Simulation summary

HfAl₂O₅ (amorphous), reaction Al-O + HF → Al-F + H-O of one molecule with one Al-O bond, post-reaction configuration for one typical 1.82 Å bond, original first shell of the attacked Al: 5 O, of the leaving O: 3 Al at 98° and 132° to the bond by r2SCAN+rVV10 (remark: a learned potential made the glass; other bonds change too; the molecule splits at another bond first; the attacked bond doesn't fully break) → distance from the attacked Al to the leaving O 2.00 Å, distance from the attacked Al to the molecule's F 1.79 Å, distance from the molecule's F to the transferred H 2.90 Å, distance from the leaving O to the transferred H 0.98 Å